## H interstitial near the interface between HfO₂ and In-terminated InP(001), 0.5 Å into the amorphous HfO2 from interface 2, the lower cation-terminated (001) face of InP against HfO2, bonded to 1 H at charge +1, bonded to 1 Hf + 1 In at charge -1
HSE06 results
remark: one site in one model; one charge is only metastable; the defect moves or rebonds away from this site; a charge may be bound only by the small cell; this method missed its lab check
trap energy E_T − E_V for the +1/0 transition, with respect to the InP valence band: 1.87 eV
(+1/0) charge transition level below the CBM of InP: -0.55 eV
(+1/0) charge transition level above the VBM of amorphous HfO₂: 3.42 eV
trap depth below the conduction band of amorphous HfO₂, +1/0 transition: 2.14 eV
trap energy E_T − E_V for the 0/-1 transition, with respect to the InP valence band: 1.67 eV
(0/-1) charge transition level below the CBM of InP: -0.35 eV